1. a-InGaZnO (In:Ga:Zn = 2:2:1), O atom (bonded to 1 In and 2 Ga at 1.85 to 2.28 Å), pristine, quenched model 7: r2SCAN with semicore states (remark: such values missed their lab check; a learned potential made the glass) ¹⁷O quadrupolar coupling constant C_Q 5.98 MHz
2. InGaZnO4 quenched into the amorphous state at 3 K ps⁻¹, O atom (bonded to 2 In, 1 Ga and 1 Zn; 2.87 Å from the defect) at an O vacancy holding two H (charge 0; as two H on metals; the missing O was bonded to 2 In and 1 Ga; nearest metals Ga at 1.9 Å, In at 2.0 Å, In at 2.5 Å, Zn at 3.1 Å and Ga at 3.4 Å): r²SCAN (remark: such values missed their lab check; a learned potential made the glass; the sign means little, as η is near 1) ¹⁷O quadrupolar coupling constant C_Q 2.39 MHz, EFG asymmetry parameter η 0.90
3. amorphous In-Ga oxide (In:Ga = 3:1), O atom (bonded to 2 In and 1 Ga; 2.90 Å from the defect) at an O vacancy (charge 0; the missing O was bonded to 2 In and 1 Ga; nearest metals Ga at 1.6 Å, In at 2.2 Å, In at 2.6 Å, Ga at 3.0 Å and In at 3.6 Å): HSE06 on r2SCAN geometries (remark: such values missed their lab check; a learned potential made the glass) ¹⁷O quadrupolar coupling constant C_Q 3.82 MHz
4. gallium zinc oxide (amorphous, 2 Ga per 1 Zn), O atom (bonded to 2 Ga and 1 Zn; 2.83 Å from the defect) at an O vacancy holding one H (charge -1; as H on metal; the missing O was bonded to 2 Ga and 1 Zn; nearest metals Ga at 1.4 Å, Zn at 1.5 Å, Ga at 2.1 Å, Zn at 3.1 Å and Ga at 3.3 Å): r²SCAN (remark: such values missed their lab check; a learned potential made the glass; metals trap two of the electrons, and in HSE06 such forms are almost never as stable as charge +1) ¹⁷O quadrupolar coupling constant C_Q 4.97 MHz, EFG asymmetry parameter η 0.47
5. a-InGaZnO (In:Ga:Zn = 1:4:1), O atom (bonded to 2 In and 2 Ga; to 1 In and 2 Ga without the defect; 2.21 Å from the defect) at an O vacancy (charge 0; the missing O was bonded to 1 In and 2 Ga; nearest metals Ga at 1.3 Å, Ga at 1.6 Å, In at 2.2 Å, In at 3.4 Å and Ga at 3.4 Å): r²SCAN (remark: such values missed their lab check; a learned potential made the glass) ¹⁷O quadrupolar coupling constant C_Q -3.72 MHz, EFG asymmetry parameter η 0.73
6. a-In2O3, O atom (bonded to 4 In; 3.01 Å from the defect) at interstitial H (charge -1; as a hydroxyl; nearest metals In at 2.9 Å, In at 2.9 Å, In at 2.9 Å, In at 3.0 Å and In at 3.0 Å): r²SCAN (remark: such values missed their lab check; a learned potential made the glass; it may ionize in a larger cell; metals trap two of the electrons, and in HSE06 such forms are almost never as stable as charge +1; includes a lasting rearrangement of the glass) ¹⁷O quadrupolar coupling constant C_Q 2.89 MHz, EFG asymmetry parameter η 0.36
7. a-InGaZnO (In:Ga:Zn = 1:1:4), O atom (bonded to 1 Ga and 2 Zn; 3.99 Å from the defect) at an O vacancy (charge 0; the missing O was bonded to 1 In and 3 Zn; nearest metals Zn at 1.5 Å, Zn at 1.7 Å, In at 1.9 Å, Zn at 2.5 Å and Zn at 3.6 Å): LAK on r2SCAN geometries (remark: such values missed their lab check; a learned potential made the glass) ¹⁷O quadrupolar coupling constant C_Q 4.95 MHz
8. indium gallium oxide (amorphous, 1 In per 5 Ga), O atom (bonded to 2 Ga; to 3 Ga without the defect; 3.54 Å from the defect) at interstitial H (charge +1; as a hydroxyl; nearest metals Ga at 2.3 Å, Ga at 2.4 Å, Ga at 2.5 Å, In at 3.1 Å and In at 3.2 Å): LAK on r2SCAN geometries (remark: such values missed their lab check; a learned potential made the glass) ¹⁷O quadrupolar coupling constant C_Q -4.78 MHz
9. amorphous In-Ga-Zn oxide (In:Ga:Zn = 1:2:1), O atom (bonded to 1 In, 1 Ga and 1 Zn at 1.83 to 2.05 Å), defect-free, quenched sample 2: HSE06 on r2SCAN geometries (remark: such values missed their lab check; a learned potential made the glass) ¹⁷O quadrupolar coupling constant C_Q 4.47 MHz
10. amorphous Ga-Zn oxide (Ga:Zn = 1:1), O atom (bonded to 3 Ga at 1.82 to 1.88 Å), defect-free, quenched sample 2: r²SCAN (remark: such values missed their lab check; a learned potential made the glass) ¹⁷O quadrupolar coupling constant C_Q 6.10 MHz, EFG asymmetry parameter η 0.34
11. a-InGaZnO (In:Ga:Zn = 2:1:2), O atom (bonded to 2 In and 2 Zn at 1.91 to 2.22 Å), pristine, quenched model 3: HSE06 on r2SCAN geometries (remark: such values missed their lab check; a learned potential made the glass) ¹⁷O quadrupolar coupling constant C_Q 2.47 MHz
12. amorphous In-Ga-Zn oxide (In:Ga:Zn = 1:1:2), O atom (bonded to 4 Zn; 3.27 Å from the defect) at an O vacancy holding one H (charge +1; as H on metal; the missing O was bonded to 1 In, 1 Ga and 2 Zn; nearest metals Zn at 2.0 Å, Zn at 2.0 Å, In at 2.2 Å, Ga at 2.5 Å and Zn at 3.4 Å): LAK on r2SCAN geometries (remark: such values missed their lab check; a learned potential made the glass) ¹⁷O quadrupolar coupling constant C_Q -0.77 MHz
13. amorphous In-Zn oxide (In:Zn = 1:1), O atom (bonded to 4 In; 3.48 Å from the defect) at an O vacancy (charge +2; the missing O was bonded to 3 In and 1 Zn; nearest metals In at 2.1 Å, Zn at 2.5 Å, In at 2.6 Å, In at 2.6 Å and In at 3.5 Å): r²SCAN (remark: such values missed their lab check; a learned potential made the glass; includes a lasting rearrangement of the glass) ¹⁷O quadrupolar coupling constant C_Q 1.90 MHz, EFG asymmetry parameter η 0.48
14. a-InGaZnO (In:Ga:Zn = 1:3:6), O atom (bonded to 1 In, 1 Ga and 1 Zn; 3.36 Å from the defect) at an O vacancy holding one H (charge -1; as H on metal; the missing O was bonded to 1 In, 2 Ga and 1 Zn; nearest metals Ga at 1.7 Å, Ga at 1.7 Å, Zn at 1.9 Å, In at 2.6 Å and Ga at 3.2 Å): LAK on r2SCAN geometries (remark: such values missed their lab check; a learned potential made the glass; metals trap two of the electrons, and in HSE06 such forms are almost never as stable as charge +1) ¹⁷O quadrupolar coupling constant C_Q 4.95 MHz
15. a-InGaZnO (In:Ga:Zn = 2:1:1), O atom (bonded to 2 In and 2 Zn; to 1 In and 3 Zn without the defect; 3.72 Å from the defect) at an O vacancy holding one H (charge +1; as H on metal; the missing O was bonded to 1 In, 1 Ga and 1 Zn; nearest metals Zn at 1.7 Å, In at 2.1 Å, Ga at 2.5 Å, Ga at 3.0 Å and Zn at 3.6 Å): r²SCAN (remark: such values missed their lab check; a learned potential made the glass; includes a lasting rearrangement of the glass) ¹⁷O quadrupolar coupling constant C_Q 1.54 MHz, EFG asymmetry parameter η 0.49
16. a-InGaZnO (In:Ga:Zn = 1:3:2), O atom (bonded to 3 Ga at 1.86 to 2.04 Å), pristine, quenched model 7: r²SCAN (remark: such values missed their lab check; a learned potential made the glass) ¹⁷O quadrupolar coupling constant C_Q 6.32 MHz, EFG asymmetry parameter η 0.59
17. a-InGaZnO (In:Ga:Zn = 2:1:3), O atom (bonded to 3 In and 1 Zn; 2.70 Å from the defect) at interstitial H (charge -1; as H on metal; nearest metals Zn at 1.6 Å, Zn at 1.9 Å, Zn at 2.1 Å, Zn at 2.3 Å and Zn at 3.0 Å): r²SCAN (remark: such values missed their lab check; a learned potential made the glass; usually not the lowest form at this charge) ¹⁷O quadrupolar coupling constant C_Q 1.69 MHz, EFG asymmetry parameter η 0.44
18. amorphous In-Zn oxide (In:Zn = 1:3), O atom (bonded to 1 In and 4 Zn; 3.61 Å from the defect) at an O vacancy (charge 0; the missing O was bonded to 1 In and 3 Zn; nearest metals Zn at 1.8 Å, Zn at 1.8 Å, Zn at 1.8 Å, In at 2.2 Å and Zn at 3.1 Å): LAK on r2SCAN geometries (remark: such values missed their lab check; a learned potential made the glass; includes a lasting rearrangement of the glass) ¹⁷O quadrupolar coupling constant C_Q 2.37 MHz
19. a-InGaZnO (In:Ga:Zn = 3:1:1), O atom (bonded to 2 In, 1 Ga and 1 Zn at 1.94 to 2.23 Å), pristine, quenched model 3: HSE06 on r2SCAN geometries (remark: such values missed their lab check; a learned potential made the glass) ¹⁷O quadrupolar coupling constant C_Q 1.74 MHz
20. a-InGaZnO (In:Ga:Zn = 4:2:3), O atom (bonded to 3 In and 1 Zn at 2.10 to 2.17 Å), pristine, quenched model 3: HSE06 on r2SCAN geometries (remark: such values missed their lab check; a learned potential made the glass) ¹⁷O quadrupolar coupling constant C_Q 2.94 MHz
21. amorphous In-Ga-Zn oxide (In:Ga:Zn = 4:1:1), O atom (neighbours Ga at 1.87 Å (which has 5 O), In at 2.10 Å (6 O), In at 2.10 Å (5 O); 2.39 Å from the defect) at an O vacancy (charge +2; the missing O was bonded to 3 In and 1 Zn; nearest metals In at 2.4 Å, In at 2.4 Å, In at 2.5 Å, Zn at 2.5 Å and Zn at 3.2 Å): r²SCAN (remark: such values missed their lab check; a learned potential made the glass; the sign means little, as η is near 1) ¹⁷O quadrupolar coupling constant C_Q 4.47 MHz, EFG asymmetry parameter η 0.88
22. gallium zinc oxide (amorphous, 1 Ga per 5 Zn), O atom (bonded to 1 Ga and 2 Zn; 3.47 Å from the defect) at interstitial H (charge +1; as a hydroxyl; nearest metals Zn at 2.6 Å, Zn at 2.7 Å, Zn at 2.8 Å, Zn at 3.0 Å and Zn at 3.0 Å): r²SCAN (remark: such values missed their lab check; a learned potential made the glass; includes a lasting rearrangement of the glass) ¹⁷O quadrupolar coupling constant C_Q 4.16 MHz, EFG asymmetry parameter η 0.53
23. a-InGaZnO (In:Ga:Zn = 5:1:3), O atom (bonded to 3 In and 1 Zn; 3.40 Å from the defect) at an O vacancy (charge +2; the missing O was bonded to 3 In; nearest metals In at 2.3 Å, In at 2.6 Å, In at 2.6 Å, Zn at 2.9 Å and In at 2.9 Å): LAK on r2SCAN geometries (remark: such values missed their lab check; a learned potential made the glass) ¹⁷O quadrupolar coupling constant C_Q -2.32 MHz
24. a-InGaZnO (In:Ga:Zn = 5:1:6), O atom (bonded to 1 In, 1 Ga and 2 Zn; 3.29 Å from the defect) at an O vacancy holding one H (charge -1; as H on metal; the missing O was bonded to 1 In, 1 Ga and 2 Zn; nearest metals Zn at 1.9 Å, Ga at 1.9 Å, In at 2.2 Å, Zn at 2.3 Å and Zn at 3.4 Å): LAK on r2SCAN geometries (remark: such values missed their lab check; a learned potential made the glass; it may ionize in a larger cell; metals trap two of the electrons, and in HSE06 such forms are almost never as stable as charge +1; the sign means little, as η is near 1) ¹⁷O quadrupolar coupling constant C_Q -2.98 MHz
25. indium zinc oxide (amorphous, 2 In per 1 Zn), O atom (bonded to 3 In and 1 Zn; to 2 In and 1 Zn without the defect; 3.57 Å from the defect) at interstitial H (charge -1; as a hydroxyl; nearest metals In at 2.6 Å, Zn at 2.7 Å, In at 2.7 Å, In at 2.7 Å and Zn at 2.8 Å): r²SCAN (remark: such values missed their lab check; a learned potential made the glass; it may ionize in a larger cell; metals trap two of the electrons, and in HSE06 such forms are almost never as stable as charge +1) ¹⁷O quadrupolar coupling constant C_Q -2.06 MHz, EFG asymmetry parameter η 0.76
26. a-InGaZnO (In:Ga:Zn = 3:1:2), O atom (bonded to 2 In and 1 Ga; 2.76 Å from the defect) at interstitial H (charge -1; as a hydroxyl; nearest metals Ga at 2.5 Å, In at 2.8 Å, Zn at 2.8 Å, Zn at 3.2 Å and Ga at 3.3 Å): r²SCAN (remark: such values missed their lab check; a learned potential made the glass; it may ionize in a larger cell; metals trap two of the electrons, and in HSE06 such forms are almost never as stable as charge +1) ¹⁷O quadrupolar coupling constant C_Q -5.26 MHz, EFG asymmetry parameter η 0.86